{"compound": "C9Nb16Y2", "space_group": "C2/m, no. 12", "system": "close pair", "method": "r2SCAN", "shortest Y–Y distance [Å]": 2.807}
{"compound": "YIn7P8", "space_group": "Fmmm", "system": "close pair", "method": "r2SCAN", "shortest Y–Y distance [Å]": 3.987}